compound; symmetry; system; method; result
Ni2Sb2Te5; P-3m1; -; r2SCAN+rVV10; E_form -0.17 eV atom⁻¹
AlBO3; Pbcn; -; derived from r2SCAN and from diffusion Monte Carlo on cohesion (with LDA's fixed nodes); DMC atomization energy per unit volume 0.815 eV/Å³
CrMo2F9; Cmcm; -; r2SCAN+U; "shear modulus 24 GPa; Young's modulus 57 GPa"
Cu4Fe2O5; Pc; -; r2SCAN+U; "magnetisation with non-collinear order allowed 0.00 T; net magnetic moment per magnetic atom with unconstrained spin directions 0.00 μ_B"
CaBe5P4; P6_3mc; -; r2SCAN; mean atomic volume 14.7 Å³/atom
Cu4AuPO4; P-1; -; r2SCAN+rVV10; mean atomic volume 12.6 Å³/atom
NiSnSb2S6; Pnnm; -; r2SCAN+rVV10; computed smallest valence-to-conduction band separation at the same k-point 0.28 eV
Zn4O2NF; Cmcm; -; r2SCAN; mean atomic volume 13.1 Å³/atom
TmWO3(PO4); R-3m; -; r2SCAN+rVV10; "theoretical density 5.48 g/cm^3; E_hull (compound itself excluded from the hull) 198 meV per atom"
Ba4Mn6BiSbAs6; P4mm; -; r2SCAN; mean atomic volume 25.5 Å³/atom
Mo2MnB2; P4/mbm; -; r2SCAN; E_form -0.50 eV atom⁻¹
CrIrSi2; Pmn21; -; r2SCAN; "theoretical density 9.06 g/cm^3; E_hull (compound itself excluded from the hull) 109 meV per atom; cohesive energy (E_coh) 5.42 eV atom⁻¹"
K8SrCaW4ReO20(AsO4); P1; -; r2SCAN; "shear modulus 13 GPa; Young's modulus 33 GPa"
Ti2Fe2GaC3(0001) surface; P6_3/mmc; without spin polarization; PBEsol; γ_surf 2.17 J/m^2
CuNiO3; Cmmm; -; r2SCAN; bulk modulus B_0 211 GPa
SnTeS4; P-3m1; -; HSE06; computed smallest valence-to-conduction band separation at the same k-point 1.36 eV